Formula	Symmetry	Functional	Remark	Highest-frequency Γ mode without LO–TO splitting [cm-1]
magnesium cadmium zinc sulfide MgCd2ZnS4	P3m1	MACE-MPA-0 (machine-learned potential)	without LO-TO splitting	340
Si3Ge2Sn	Imm2	PET-OMAD-S (machine-learned potential)	without LO-TO splitting	450
CoNiAl intermetallic	P3m1	EAM (force field)	without LO-TO splitting	346
Ti4InC2Sb	P-6m2	PET-MAD-S 1.6 (machine-learned potential)	without LO-TO splitting	594
hafnium iridium silicide HfIrSi2	Pmn21	PET-OMat-S (machine-learned potential)	without LO-TO splitting	371
titanium molybdenum nitride TiMoN	I41md	MACE-MPA-0 (machine-learned potential)	without LO-TO splitting	527
hafnium titanium silicide HfTiSi4	F222	PET-MAD-S 1.6 (machine-learned potential)	without LO-TO splitting	383
NiAgCu2 intermetallic	P4mm	MACE-MPA-0 (machine-learned potential)	without LO-TO splitting	227
Sn2SSe3	Pc	PET-OMat-S+D3(BJ) (machine-learned potential)	without LO-TO splitting	288
IrCo2Ni intermetallic	P21/m	PET-OMat-S (machine-learned potential)	without LO-TO splitting	262
Ag2CuSn intermetallic	P21/m	PET-OMAD-S (machine-learned potential)	without LO-TO splitting	182
CaMnZn2	P4/nmm	MACE-MPA-0 (machine-learned potential)	doubtful: it relaxed to a cell whose proportions differ from the given one's by over 8%; without LO-TO splitting	211
YSc2N3	Immm	PET-MAD-S 1.6 (machine-learned potential)	without LO-TO splitting	542
cadmium mercury sulfide Cd4HgS5	R3m	PBEsol	without LO-TO splitting	294
Ni2GeSi	Pmc21	PBE	without LO-TO splitting	366
RhCo	P-6m2	PBE	without LO-TO splitting	258
ruthenium palladium silicide RuPdSi4	R-3m	PET-OMat-S (machine-learned potential)	without LO-TO splitting	340
Ta2Mo intermetallic	Fmmm	PBE	without LO-TO splitting	194
MgZn2S2Se	I-4m2	PET-OMat-S (machine-learned potential)	without LO-TO splitting	350
cobalt nickel germanide Co2NiGe	Fm-3m	PBEsol	without LO-TO splitting	271
tantalum tungsten molybdenum phosphide TaWMoP3	Amm2	PET-OMat-S (machine-learned potential)	without LO-TO splitting	423
Li2NbBiO6	R-3	PBEsol	without LO-TO splitting	752
LaB5C	P4mm	PBE	without LO-TO splitting	1279
tungsten molybdenum silicide W2MoSi6	C2/m	PET-MAD-S 1.6 (machine-learned potential)	without LO-TO splitting	438
Sb2BiBrI2	P21	PET-MAD-S 1.6+D3(BJ) (machine-learned potential)	doubtful: it relaxed to a cell whose proportions differ from the given one's by over 8%; without LO-TO splitting	160
MnFeNi intermetallic	I4mm	SevenNet-l3i5 (machine-learned potential)	without LO-TO splitting	354
Y2ScInN4	R-3m	PET-OMAD-S (machine-learned potential)	without LO-TO splitting	591
TaNbC	P3m1	PBEsol	without LO-TO splitting	652
Y2Ni2SiTe	R3m	LDA	without LO-TO splitting	283
HgZnSeTe	P3m1	Stillinger-Weber (force field)	without LO-TO splitting	291
Au5CuSn6 intermetallic	P-3m1	PBEsol	without LO-TO splitting	217
Al2NP	P3m1	PBE	without LO-TO splitting	633